Calculated properties

At the r2SCAN+rVV10 shifted to the HSE06 gap level, Li2PoO3 (Cmme) shows a RI (long-wavelength limit) of 1.89, an ε∞ of 3.59, an index of refraction at 589 nm of 1.95, a long-wavelength refractive-index anisotropy of 0.263, a birefringence (λ = 589 nm) of 0.304 and an Abbe number Vd of 23. According to r²SCAN, Ca3Au2 (R-3) has an optical absorption per unit volume of a small spherical particle in water between 400 and 700 nm of 55 μm²/μm³ and an optical absorption per unit volume of a small spherical particle in water between 700 and 1350 nm of 5.2 μm²/μm³. At the r²SCAN level, Zn5Ni6Ge (Cmmm) shows an unscreened free-electron (Drude) plasma energy of 5.80 eV, a smallest eigenvalue of the unscreened plasma frequency tensor of 4.60 eV, a ħω of the lowest plasmon of 14.05 eV, a localized surface plasmon resonance quality factor −ε1/ε2 at 633 nm of 0.43, a fraction of incident sunlight absorbed by an opaque specimen of 38 % and a visible light transmission (VLT) through a 10 nm film of 38 %. At the r2SCAN+rVV10 level, Bi3InAu4Ba2 (P-4m2) shows an optical absorption per unit volume of a small spherical particle in water between 400 and 700 nm of 18 μm²/μm³ and an optical absorption per unit volume of a small spherical particle in water between 700 and 1350 nm of 6.7 μm²/μm³. According to r²SCAN, EuSiTeO6 (P312) has a n(Eu 5d) per atom summed over filled states of 0.7, a centre of gravity of the occupied Eu 5d states with respect to the Fermi energy of -6.59 eV, a n(Eu 4f) per atom summed over filled states of 6.8, a centre of gravity of the occupied Eu 4f states with respect to the Fermi energy of -0.17 eV, a n(Si 3p) per atom summed over filled states of 0.8 and a centre of gravity of the occupied Si 3p states with respect to the Fermi energy of -8.50 eV. At the r2SCAN+U shifted to the HSE06 gap level, Mn2MgSi4O12 (C2) shows a direct optical absorption onset E_onset at 1 μm⁻¹ of 3.36 eV, a calculated absorption threshold measured from the band-gap energy of 0.37 eV, a direct optical absorption onset E_onset at 10 μm⁻¹ of 4.66 eV, an optical absorption coefficient for vertical transitions at a wavelength of 589 nm of 0.00 per μm and an ideal solar cell efficiency η (thickness L = 0.5 μm, direct absorption) of 1.6 %. According to r2SCAN+rVV10, H3PO4 (P2_1/c) has an elastic stiffness constant C46 of 2.5 GPa. At the r²SCAN level, Ca2Mg5Si8O24H2 (C2/m) shows a mean Bader charge on calcium atoms of 1.64 e, a mean Bader charge on magnesium atoms of 1.77 e, a mean Bader charge on hydrogen atoms of 0.57 e, a mean Bader charge on silicon atoms of 3.33 e and a mean Bader charge on oxygen atoms of -1.66 e.